Calculated properties

According to r2SCAN with HSE06 band edges, NiZn on β-Ga2O3(100) (remark: this method failed its lab check) has a Schottky barrier Φ_n of 0.26 eV and a Schottky barrier Φ_p of 3.93 eV.
At the r2SCAN+rVV10 with HSE06 band edges level, Pm-3m LaSn3(110) on a P-3m1 ZrS2(0001) substrate (remark: this method failed a lab check: a barrier's change between two metals on one substrate) shows a Schottky barrier Φ_n of 0.22 eV and a Schottky barrier Φ_p of 1.45 eV.
At the r2SCAN with HSE06 band edges level, AuCu on Si(001) (remark: this method failed its lab check) shows a Schottky barrier Φ_n of 0.64 eV and a Schottky barrier Φ_p of 0.48 eV.
According to r2SCAN+rVV10 with HSE06 band edges, P4/mmm TaRu(101) on a Fmmm Rb2P3(011) substrate (remark: this method failed a lab check: a barrier's change between two metals on one substrate) has a Schottky barrier Φ_n of 1.12 eV and a Schottky barrier Φ_p of 0.23 eV.
According to r2SCAN with HSE06 band edges, VP on β-Ga2O3(100) (remark: this method failed its lab check) has a Schottky barrier Φ_n of 0.00 eV and a Schottky barrier Φ_p of 4.19 eV.
According to r2SCAN with HSE06 band edges, Y5Si3 on Si(111), with segregated Se (remark: this method failed its lab check) has a Schottky barrier Φ_n of 0.28 eV and a Schottky barrier Φ_p of 0.84 eV.
At the r2SCAN with HSE06 band edges level, HfNi2Si2 on 4H-SiC(000-1) (remark: this method failed its lab check) shows a Schottky barrier Φ_n of 1.96 eV and a Schottky barrier Φ_p of 1.18 eV.
At the r2SCAN+rVV10 with HSE06 band edges level, monolayer SnS on a 1T-TaSe2 electrode (remark: this method failed a lab check: a barrier's change between two contacts, against spectra) shows a Schottky barrier Φ_n of 1.725 eV and a Schottky barrier Φ_p of 0.413 eV.